DFT results

Compound  Symmetry  System  Method  Result
SnWO5  C2  +1% uniaxial strain along [010]  MACE-MPA-0 (machine-learned potential)  atomic volume 12 Å^3/atom
ordered Hf0.5Zr0.5Al2  #216  -  SCAN  reflectance R at λ = 589 nm 59.33 %; refractive index at 589 nm 4.228; imaginary refractive index (589 nm) 3.774; refractive index at 193 nm 1.260; imaginary refractive index (193 nm) 2.533